DFT results

We ran HSE06 with spin-orbit coupling on SrAgBi (P63/mmc, hexagonal) and found that its HSE06 energy separation between the Fermi level and the nearest Weyl or Dirac point is 0.10 eV, its ΔkW of the Weyl points nearest EF (HSE06) is 0.00 Å⁻¹, its minimum bandgap over a sphere centred on the nearest Weyl or Dirac node, calculated with HSE06 is 0.196 eV and its base-10 logarithm of the electron carrier concentration per cubic centimeter at 300 K, calculated with the HSE06 hybrid functional is 18.6.
We ran HSE06 with spin-orbit coupling on NaPdAg (F-43m, cubic) and found that its HSE06 energy separation between the Fermi level and the nearest Weyl or Dirac point is 0.49 eV, its ΔkW of the Weyl points nearest EF (HSE06) is 0.22 Å⁻¹, its minimum bandgap over a sphere centred on the nearest Weyl or Dirac node, calculated with HSE06 is 0.056 eV and its base-10 logarithm of the electron carrier concentration per cubic centimeter at 300 K, calculated with the HSE06 hybrid functional is 21.2.